Computed values

| compound | space group | case | method | remark | ΔE_sub [eV] |
|---|---|---|---|---|---|
| MgSnIn4S8 | R3m | Hg dopant on an In site (6-fold site), on 1 of 8 sublattice sites | HSE06 hybrid DFT | doubtful: it includes the strain energy of another functional's geometry | 1.16 |
| ordered Sn0.125Ge0.4375Si0.4375 | Pm | Pb dopant on a Sn site (next to 3 Ge and 1 Si), on 1 of 4 sublattice sites | r2SCAN meta-GGA | - | 0.64 |
| ordered TiW0.5Mo0.5Se4 | Imm2 | Sb dopant on a Se site (site 3 of 4), on 1 of 16 sublattice sites | optB88-vdW | doubtful: it includes the strain energy of another functional's geometry | 1.94 |
| GdTaO4 | P2/c | Ti substituting for Ta, 1 in 4 | vdW-DF2 | doubtful: it includes the strain energy of another functional's geometry | 2.18 |